Calculations on the (13-3) surface of MgZn2Te3 (Cc) with r²SCAN+rVV10 yield a γ_surf of 0.44 J/m2. With DFT-HSE06, we obtain for CuInSeS (I212121, no. 24) (temperature: 300) a HSE06 BTE lattice thermal conductivity κL in the best-conducting direction at 300 K of 5.90 W m⁻¹ K⁻¹, an isotopically pure mean κL at 300 K (HSE06, BTE) of 5.74 W m⁻¹ K⁻¹, a four-phonon scattering fraction for heat-carrying phonons at 300 K (BTE, HSE06) of 16.6 %, a HSE06 BTE mean free path Λ50 at 50% thermal conductivity accumulation at 300 K of 198.5 nm, an aa component of the lattice thermal conductivity tensor at 300 K (phonon Boltzmann equation, DFT-HSE06) of 5.90 W m⁻¹ K⁻¹ and a κ_lat along the b axis at 300 K from the phonon Boltzmann equation in HSE06 of 5.52 W m⁻¹ K⁻¹. With Boltzmann equation in r²SCAN, we obtain for Hf3ZrO8 (I-42m, no. 121) a fractional contribution of intermode tunnelling to κph at T = 300 K from the phonon Boltzmann equation in r2SCAN of 25.87 %, an anisotropy factor κ_lat(max)/κ_lat(min) at T = 300 K from the BTE with the r2SCAN meta-GGA of 1.14, a κ_lat along the lowest-conductivity axis (T = 300 K, BTE, r²SCAN) of 2.89 W m⁻¹ K⁻¹, an average frequency-normalised phonon linewidth at 300 K (Boltzmann transport, r2SCAN) of 7.54 %, an average lattice thermal conductivity at 300 K from the Boltzmann transport equation with r2SCAN of 3.15 W m⁻¹ K⁻¹ and a mean phonon thermal conductivity κph at 300 K and 20 nm grain size calculated with the r2SCAN functional of 2.83 W m⁻¹ K⁻¹. Calculations on Sc3GeN2 (P63/mmc) (temperature: 300) with DFT-HSE06 yield a four-phonon scattering fraction for heat-carrying phonons at 300 K (BTE, HSE06) of 10.8 % and a HSE06 BTE mean free path Λ50 at 50% thermal conductivity accumulation at 300 K of 47.3 nm. With DFT-r2SCAN, we obtain for ZrWO4 (P2/c, no. 13) a crystal density of 7.80 g cm⁻³, an energy relative to the most stable decomposition products of 213 meV/atom and an atomisation energy per atom of 6.88 eV per atom. With DFT-r2SCAN, we obtain for the (110) surface of PdTl2 (I4/mcm) a γ_surf of 0.50 J/m2. With r²SCAN+U, we obtain for Mn2VO5 (C2/c, no. 15) a min ω_opt(Γ) of 84 cm^-1. Calculations on SrNb7O9 (P4/mmm) with DFT-r2SCAN yield a 300 K resistivity of 8-nm-wide square nanowires from r2SCAN, corrected for spin-orbit interaction where applicable of 52.1 micro-ohm cm, a r2SCAN Drude scattering time τ of electrons at 300 K, including any SOC correction of 13.1 fs, a phonon contribution to the resistivity at 77 K from Ziman's formula with the r2SCAN functional and any spin-orbit coupling (SOC) correction of 4.20 micro-ohm cm, a bare plasma frequency from the r2SCAN functional, after any correction for spin-orbit effects of 2.99 eV, a phonon-limited temperature coefficient of resistivity α (300 K) of 0.407 % per K and a resistivity along the most resistive direction divided by that along the least resistive (r²SCAN, any spin-orbit correction included) of 3.58. Calculations on ilmenite-type MnSnO3 with Boltzmann equation in r²SCAN+U yield a coherence fraction κC/κL at 300 K (r2SCAN+U, BTE) of 4.00 % and a r2SCAN+U BTE mode-averaged phonon linewidth normalized by frequency at 300 K of 1.90 %. Calculations on Ba4Cu3Mn2O4S4 (Ibam, no. 72) with PBEsol+DMFT at 600 K (remark: with mostly assumed scattering) yield a κel (DMFT, PM phase, T = 600 K) of 1.6 W m⁻¹ K⁻¹ and a thermoelectric power factor S²σ of the paramagnetic phase at 600 K from DMFT of 4.7 μW/(cm K²). Calculations on Ca2FePtO6 (P21/c, no. 14) with r²SCAN+U yield a shear modulus of 75 GPa and an elastic modulus of 196 GPa. With r²SCANh, of the electrons alone, at long wavelengths, we obtain for wurtzite-stannite Cu2CdGeS4 an index of refraction of 2.609 and a Δn of 0.094. Calculations on Lu2Co3B6 (Cmmm, no. 65) with DFT-r2SCAN yield a crystal density of 8.92 g cm⁻³, an energy relative to the most stable decomposition products of 36 meV/atom, an atomisation energy per atom of 5.97 eV per atom and an electronic density of states at the Fermi level N(EF) of 0.16 per eV per atom. With r²SCAN+rVV10, we obtain for Bi3InTe6 (R3m, no. 160) a phonon mean free path at which the normalized cumulative κL reaches 0.5 (BTE with r2SCAN, T = 300 K) of 11.9 nm, a direction-averaged phonon thermal conductivity of the isotopically pure crystal at 300 K from the Boltzmann transport equation with r2SCAN of 0.75 W m⁻¹ K⁻¹, a Γ_4ph/Γ_total of heat-carrying phonons at 300 K (r2SCAN, BTE) of 12.0 % and a lattice thermal conductivity along the most conductive direction at 300 K (BTE, r2SCAN) of 0.96 W m⁻¹ K⁻¹. With DFT-r2SCAN, we obtain for LiMg2InTe4 (I-42m) an ε_elec from r2SCAN of 5.65. Calculations on LiGe2Te3 (Pnma) with DFT-HSE06 yield a computed band-gap energy of 0.00 eV. With DFT-HSE06, we obtain for SrSnI4 (C2/m, no. 12) an enthalpy of formation of -1.22 eV per atom. Calculations on SrZn2O3 (Immm, no. 71) with an optimally tuned hybrid with spin-orbit coupling yield a computed band-gap energy of 3.71 eV. With r²SCAN+rVV10, we obtain for the (001) surface plane of MgHgSn2As4 (I-4, no. 82) a γ_surf of 0.73 J/m2. Calculations on CdBiAs (R3m) with r²SCAN+rVV10 yield a net magnetization of 0.00 μB per atom. With r²SCAN with independent particles and HSE06's gap, at 589 nm, we obtain for Zn5SeS4 (I-4m2, no. 119) a birefringence at 589 nm (if below the direct band gap) of 0.001 and a refractive index at 589 nm (for photon energies below the direct gap) of 2.42. Calculations on Y2TeSe2 (Immm, no. 71) with DFT-r2SCAN yield a phononic thermal conductivity κph parallel to the crystallographic a axis at 300 K from the BTE at the r2SCAN level of 6.22 W m⁻¹ K⁻¹, a κ_lat,b (300 K, BTE, r2SCAN) of 5.87 W m⁻¹ K⁻¹, a lattice contribution to the c-axis thermal conductivity at 300 K from Boltzmann transport theory at the r2SCAN level of 3.38 W m⁻¹ K⁻¹, a phonon mean free path at which the normalized cumulative κL reaches 0.5 (BTE with r2SCAN, T = 300 K) of 24.0 nm, a direction-averaged phonon thermal conductivity of the isotopically pure crystal at 300 K from the Boltzmann transport equation with r2SCAN of 5.22 W m⁻¹ K⁻¹ and a Γ_4ph/Γ_total of heat-carrying phonons at 300 K (r2SCAN, BTE) of 16.5 %. Calculations on Sb2TeSe2 (R-3m) with Boltzmann equation in r²SCAN+rVV10 yield an average frequency-normalised phonon linewidth at 300 K (Boltzmann transport, r2SCAN) of 26.06 %. With r²SCAN+rVV10, we obtain for AgMg2InTe4 (Pmn21, no. 31) (temperature: 300) a lattice contribution to the c-axis thermal conductivity at 300 K from Boltzmann transport theory at the r2SCAN level of 2.21 W m⁻¹ K⁻¹.